Computed values

compound  symmetry  theory  remark  E_f [eV per atom]
AsFO  P2_1, no. 4  r²SCAN+D3(BJ)  -  -1.7
AgMo  Pmma, no. 51  TPSS  doubtful: it includes the strain energy of another functional's geometry  0.5
La10Ag8ZnAu  I4/mmm  r²SCAN+SOC  doubtful: it includes the strain energy of another functional's geometry  -0.3
S2Sc3  R-3m, no. 166  GGA-PBEsol  -  -1.6
NbO6VZn  Cm, no. 8  r2SCAN meta-GGA  -  -2.5
C2Nb2Zr  Immm, no. 71  PET-MAD-S 1.6 (machine-learned potential)  -  -0.8
PbS6Sn5  C2/m, no. 12  HSE06 hybrid DFT  doubtful: it includes the strain energy of another functional's geometry  -0.4
Al2CNTa4  P312, no. 149  PET-OMat-S (machine-learned potential)  -  -0.6
AlCuNd  P-62m, no. 189  r2SCAN meta-GGA  -  -0.4
ordered Hf0.8Ti0.2S0.8Se1.2  P3m1, no. 156  r²SCAN+rVV10  -  -1.6
IrO6PtSr2  P-3m1, no. 164  r2SCAN meta-GGA  -  -1.6
BaIrSn  P4/nmm, no. 129  SOGGA  -  -0.5
ordered PbS0.125Se0.875  P-6m2, no. 187  GGA-PBEsol  -  -0.4
Ag2BaS3SeSi  P2_1, no. 4  mBEEF  doubtful: it includes the strain energy of another functional's geometry  -1.0
HfNbScTi5  Amm2, no. 38  MACE-MPA-0 (machine-learned potential)  -  0.1
AlCuNi  Imma, no. 74  DFT-LDA  doubtful: it includes the strain energy of another functional's geometry  -0.2
AlHfSc  P6_3/mmc, no. 194  DFT-LDA  -  -0.2
dicobalt germanide  P-62m, no. 189  MACE-MPA-0 (machine-learned potential)  -  -0.1
TaNbCo2Ag4  P-4m2  OFR2  -  0.4
GeC2N2Se2  P-1  DFT-LDA  doubtful: it includes the strain energy of another functional's geometry  0.4
AsPbRh2  Pmc2_1, no. 26  r2SCAN meta-GGA  -  -0.3
B4CoPd7  Amm2, no. 38  GGA-PBEsol  -  -0.1
S5TeTiW2  Cm, no. 8  r²SCAN+rVV10  doubtful: it includes the strain energy of another functional's geometry  -0.9
C32H26N2O4  P-1, no. 2  PBEsol+D3(BJ)  -  -0.2